DFT results

r²SCAN gives Ir2TaHfCa [I-4m2] an electronic DOS at the Fermi energy of 0.56 per eV per atom.

r2SCAN+U+rVV10 gives MnMgKCl5 [C2/c] a ⟨μ_spin(Mn)⟩ including induced moments of 5 Bohr magnetons.

r²SCAN predicts that Ca2MnSe3 [Pnma] has a separation of the two highest valence bands in the VBM spin channel of 0.00 eV.

r²SCAN predicts that Ir4RuW5 [P4/mmm] has an electronic density of states N(E_F) with SO coupling of 0.53 per eV per atom and a cohesive energy per atom with spin-orbit coupling (SOC) of 7.18 eV per atom.

r²SCAN predicts that VLa3CaO8 [Cmcm] has a mean atomic volume of 15.7 A^3/atom.

r2SCAN+rVV10 predicts that Bi2Ge3S6 [R3m] has a mean net atomic charge of Bi from Bader analysis of 1.21 e, a mean net atomic charge of Ge from Bader analysis of 0.85 e and a mean net atomic charge of S from Bader analysis of -0.83 e.

r2SCAN+rVV10 predicts that Bi3La8AsTe4 [R-3m] has a principal component of the electric field gradient at the bismuth site of 3.29 ×10²¹ V/m², an EFG asymmetry (Bi) of 0.04, a magnitude of the Bi quadrupole coupling constant of 33.5 MHz, a highest pure quadrupole resonance frequency of bismuth of 5.59 MHz, a principal component of the electric field gradient at the arsenic site of 0.86 ×10²¹ V/m² and an EFG asymmetry (As) of 0.00.

r²SCAN gives BiPt2La5 [I4/mcm] a PDOS(E_F) of lanthanum 5d orbitals per eV per atom of La of 0.95, a PDOS(E_F) of lanthanum 4f orbitals per eV per atom of La of 0.11, a PDOS(E_F) of platinum 5d orbitals per eV per atom of Pt of 0.14, a PDOS(E_F) of bismuth 6s orbitals per eV per atom of Bi of 0.030 and a PDOS(E_F) of bismuth 6p orbitals per eV per atom of Bi of 0.20.